Computed values

PbIn<sub>3</sub>Ni<sub>4</sub>Zr<sub>4</sub>Li<sub>3</sub> (No. 160), temperature: 300, bands: hse06, carriers: electrons, doping: 19 by phonons at Γ and the response to a field (r²SCAN) → static dielectric constant ε<sub>s</sub> (AMSET input) 30.7, effective POP energy 29 meV
Ni<sub>17</sub>O<sub>32</sub>As<sub>6</sub> (No. 10) by r²SCAN+U → rigidity modulus 79 GPa, Young's modulus (Y) 203 GPa
Ba<sub>9</sub>O<sub>8</sub> (No. 139) by r²SCAN+rVV10 → ρ<sub>calc</sub> 5.95 g/cm^3, energy above the convex hull of competing phases 33 meV/atom, cohesive energy of the solid 5.15 eV per atom, DOS at E<sub>F</sub> 0.20 per eV per atom
TiCrN<sub>2</sub> (No. 141) by r²SCAN, harmonic → max. phonon freq. (r2SCAN) 629 cm-1, min. cell-doubling phonon freq. (r2SCAN, imaginary as negative) 160 cm-1, upper-to-lower edge frequency ratio of the lowest phonon band gap (r2SCAN, 1 if no gap) 1.34, C<sub>V</sub> per unit volume at 298 K (r²SCAN, harmonic) 3.31 MJ/(m³·K)
Li<sub>2</sub>Si<sub>3</sub>O<sub>7</sub> (No. 36) by r2SCAN meta-GGA → rigidity modulus 47 GPa, Young's modulus (Y) 113 GPa
Ag3Cu8AuO6 (C2/m), temperature: 300 by r²SCAN+U → lattice thermal conductivity along the most conductive direction at 300 K (BTE, r2SCAN+U) 1.86 W m-1 K-1, average lattice thermal conductivity of the isotopically pure crystal at 300 K (BTE, r2SCAN+U) 1.58 W m-1 K-1, relative weight of four-phonon processes in the scattering of heat-conducting phonons at 300 K (r2SCAN+U Boltzmann transport) 22.2 %, phonon mean free path at 50% cumulative lattice thermal conductivity at 300 K (BTE, r2SCAN+U) 3.7 nm, lattice thermal conductivity along the a axis at 300 K from the Boltzmann transport equation with r2SCAN+U 1.80 W m-1 K-1, κ<sub>lat</sub>,b (300 K, BTE, r²SCAN+U) 1.55 W m-1 K-1
Lu2UO6 (C2/c) by r2SCAN meta-GGA → formation energy -3.66 eV per atom
HfLi<sub>2</sub>Cs<sub>2</sub>O<sub>4</sub> (No. 12), temperature: 300 by r2SCAN meta-GGA → maximum directional lattice thermal conductivity at 300 K from the Boltzmann transport equation with r2SCAN 0.86 W m-1 K-1, isotopically pure average lattice thermal conductivity at 300 K (r2SCAN, BTE) 0.77 W m-1 K-1, four-phonon scattering fraction for heat-carrying modes at 300 K from the Boltzmann transport equation with r2SCAN 24.0 %, Λ<sub>50</sub> at 300 K (phonon BTE, r2SCAN) 1.6 nm, κ<sub>lat</sub> along the a axis at 300 K from the phonon Boltzmann equation in r2SCAN 0.73 W m-1 K-1, r2SCAN lattice thermal conductivity κ<sub>L</sub> in the b direction at 300 K from the phonon Boltzmann equation 0.86 W m-1 K-1